## CoMnO₃ [R3̄]
r2SCAN+U results
calculated least direct gap: 1.54 eV

## RbCoO2 [I-42d], start: HSE06
DFT (HSE06) results
band gap of the HSE06 run from which G0W0 starts: 2.84 eV

## Cs₃Au₃SbAs [R3̄m]
r2SCAN+rVV10 results
formation energy: -0.57 eV per atom

## Mg3N2 [P-3m1]
hybrid DFT (HSE06) results
calculated least direct gap: 2.85 eV
experimental value: Mg3N2 (anti-bixbyite, Ia-3): band gap = 2.8 eV

## platinum dioxide [P2₁/c]
r2SCAN+rVV10 results
density: 12.51 g/cm³
energy above competing phases: 72 meV/atom
cohesive energy: 4.54 eV/atom
experimental value: PtO2 (phase not stated): density = 10200 kg/m³ (298 K)

## RbUF₄ [P2₁/m]
DFT (r2SCAN) results
largest atomic moment: 2.44 μB
magnetisation: 0.00 T
lead of parallel spins over the best other order: -5 meV per magnetic atom

## Sm₂VRh₃Si₄ [C222]
DFT (r2SCAN) results
bulk modulus: 148 GPa

## BaMnSb₂ [I4/mmm]
DFT (r2SCAN) results
lead of parallel spins over the best other order: -308.3 meV per magnetic atom

## GdLuO₃ [Pnma]
DFT (r2SCAN) results
density: 9.19 g/cm³
energy above competing phases: 46 meV/atom
cohesive energy: 7.12 eV/atom

## Na₉Ba₄O [R3]
DFT-PBEsol results
density: 2.19 g/cm³
states at Fermi level: 0.69 per eV per atom

## Tl₂HgTe₂ [Pbam]
r2SCAN+rVV10 results
volume: 34.2 Å³ per atom

## NaBaFe₂O₆ [R3̄m]
r2SCAN+U results
largest atomic moment: 3.85 μB
magnetisation: 0.38 T
lead of parallel spins over the best other order: -24 meV per magnetic atom

## TiBe2Si2 [I4/mmm]
DFT-PBE results
formation energy: -0.04 eV per atom

## AcCuOSe [P4/nmm]
r2SCANh results
formation energy: -2.27 eV per atom

## Ra₂MgCl₆ [P2₁/c]
r2SCAN+rVV10 results
formation energy: -2.72 eV per atom

## yttrium disulfide [P2₁/c]
DFT (r2SCAN) results
calculated band gap: 0.69 eV

## CaUSn₆ [Fm3̄m]
DFT-PBE results
volume: 25.8 Å³ per atom

## Ba2Fe6O11 [R3], element: O
r2SCAN+U results
mean binding energy of O in the voids: -0.49 eV per atom
swelling on filling with O: 7.5 %
O atoms taken up per formula unit: 3

## Zr₃Fe₂H₉ [P2/m]
DFT (r2SCAN) results
net magnetic moment: 0.00 μB per atom

## Sr₂MnZrO₆ [C2/m]
DFT (r2SCAN) results
net magnetic moment: 0.00 μB per atom

## triiron phosphide [I4̄]
DFT-PBE results
net magnetic moment: 1.41 μB per atom
experimental value: saturation moment per atom = 1.38 μB

## Cs₂ZnClF₃ [Pnma]
DFT (r2SCAN) results
volume: 24.7 Å³ per atom

## SrCeN2 [Pmm2]
DFT (r2SCAN) results
density: 6.12 g/cm³
energy above competing phases: 68 meV/atom
cohesive energy: 5.17 eV/atom

## double perovskite Sr₂CaIrO₆
DFT (r2SCAN) results
net magnetic moment: 0.00 μB per atom

## LaBC₅ [I4̄m2]
DFT (r2SCAN) results
density: 5.84 g/cm³
energy above competing phases: 1120 meV/atom
cohesive energy: 6.04 eV/atom
states at Fermi level: 0.23 per eV per atom

## SrMgMn₃Te₅ [C222₁]
DFT (r2SCAN) results
density: 5.50 g/cm³
cohesive energy: 3.31 eV/atom

## Rb₂HgNiF₆ [Fm3̄m]
DFT (r2SCAN) results
volume: 15.8 Å³ per atom

## NbTcN [P4/nmm], no spin
DFT (r2SCAN) results
formation energy: -0.87 eV per atom

## CsNa₄Li [I4/mcm]
DFT (r2SCAN) results
net magnetic moment: 0.00 μB per atom

## Al2CO [Pna21]
DFT (r2SCAN) results
density: 3.06 g/cm³
energy above competing phases: 81 meV/atom
cohesive energy: 5.84 eV/atom
experimental value: Al2CO (wurtzite type, P63mc): density = 3.09 g/cm³ (X-ray density, x-ray diffraction)

## LiGa₂IBr₆ [P2₁]
r2SCAN+rVV10 results
calculated band gap: 3.58 eV

## Li₂SrEuF₆ [R32]
DFT (r2SCAN) results
largest atomic moment: 6.78 μB
magnetisation: 0.72 T
lead of parallel spins over the best other order: 1 meV per magnetic atom